First-principles data

Pt2Ge3SeTe4 (space group Imm2) was studied in r²SCAN, where its volume equals 23.1 Å³ per atom.

Within SevenNet-l3i5 (machine-learned potential), ordered Ba1.5Sr0.5AuO2Cl (space group Cm, no. 8) is found to have a lowest optical phonon at the zone centre (negative if imaginary) of 36.72 cm⁻¹.

Within PBEsol, Sc2 Zn1 (space group Cmcm, no. 63) is found to have a lowest optical phonon at the zone centre (negative if imaginary) of 42.88 cm⁻¹.

Cs2 F6 Na1 Tl1 (space group Fm-3m, no. 225) was studied in r²SCAN, where its static dielectric constant equals 7.2.